Calculated properties

HfAgZn, (10-10) film, about 13 Å thick (on the ordered crystal's own axes), with Au for the outermost Ag
functional: HSE06
DOS within ~0.2 eV of EF: 0.501 states/eV per atom

SrLaIr2Ge4 [Amm2, No. 38]
functional: optB88-vdW
DOS within ~0.2 eV of EF: 0.491 states/eV per atom

Ni5As(110) [C2/m, No. 12], d_slab = 8.1 Å
functional: LDA
DOS within ~0.2 eV of EF: 1.540 states/eV per atom

TaIr5(100) [Cmmm, No. 65], d_slab = 7.7 Å
functional: r2SCAN
DOS within ~0.2 eV of EF: 1.055 states/eV per atom

CoTi2Ge2(100) [P4/mbm, No. 127], d_slab = 12.1 Å
functional: r²SCAN+rVV10
DOS within ~0.2 eV of EF: 0.537 states/eV per atom

Co3Ni2O8 [C2/m], (100) surface, 8.9 Å film
functional: r²SCAN+rVV10
DOS within ~0.2 eV of EF: 0.380 states/eV per atom
spin polarization near the Fermi level: 52.07 %
largest single-site spin moment (m_max): 1.444 μB

Ti4MoBi(110) [C2/m, No. 12], d_slab = 12.9 Å
functional: HSE06
DOS within ~0.2 eV of EF: 0.504 states/eV per atom

CaGa2Al2(100) [P4/nmm, No. 129], d_slab = 6.4 Å
functional: rVV10
DOS within ~0.2 eV of EF: 0.517 states/eV per atom

TiVMo2N4 [P3m1, No. 156]
functional: AM05
DOS within ~0.2 eV of EF: 0.518 states/eV per atom

VAgAl2 [P4/mmm], (110) surface, 3.9 Å film
functional: HSE06
DOS within ~0.2 eV of EF: 0.154 states/eV per atom

Nb4GaGe(101) [P4/mcc, No. 124], d_slab = 6.0 Å
functional: optB88-vdW
DOS within ~0.2 eV of EF: 0.860 states/eV per atom

Zr6AlAs2, film, in (10-10) orientation,, thickness ≈ 13 Å, indices referred to the ordered cell, Ti substituted for the outermost Zr
functional: HISS
DOS within ~0.2 eV of EF: 0.343 states/eV per atom
spin polarization near the Fermi level: 3.97 %
largest single-site spin moment (m_max): 1.473 μB

Rh2CoAl(110) [Fm-3m, No. 225], d_slab = 4.2 Å
functional: HSE06
DOS within ~0.2 eV of EF: 0.296 states/eV per atom
spin polarization near the Fermi level: -35.74 %
largest single-site spin moment (m_max): 2.477 μB

AuSb [Fm-3m], (110) surface, 6.0 Å film
functional: BEEF-vdW
DOS within ~0.2 eV of EF: 0.575 states/eV per atom

LaAu4 [I4/mmm, No. 139]
functional: HISS
DOS within ~0.2 eV of EF: 0.290 states/eV per atom

Sc2Pt2Ga [Immm, No. 71]
functional: HISS+SOC
DOS within ~0.2 eV of EF: 0.353 states/eV per atom